Computed values

Within ωB97X-D3(BJ), gaseous Hf(NiPr2)(OMe)3 (name: (diisopropylamido)trimethoxohafnium) is found to have a distance between Hf and N of 2.060 Å, a shortest distance from the central hafnium atom to a ligand oxygen atom of 1.928 Å, a longest center-to-ligand Hf–O distance of 1.939 Å, a θ_min(N–Hf–O) of 106 degrees, a largest angle subtended at Hf by N and O of 112 degrees and a smallest ∠(O–Hf–O) of 109 degrees.